DFT results

Compound, Space group, Theory, Computed band gap [eV]
MoAs, I41md, r²SCAN, 0.00